Calculated properties

According to r²SCAN-L, SrIn2O4 (space group Ama2) has a directional harmonic mean hole mass ⟨1/mh*⟩⁻¹ of 1.267 m0.
According to optB86b-vdW, rhombohedral ScInS2 (space group R3m) (remark: doubtful: the gap is so narrow that the bands may be inverted) has a directional harmonic mean hole mass ⟨1/mh*⟩⁻¹ of 0.311 m0.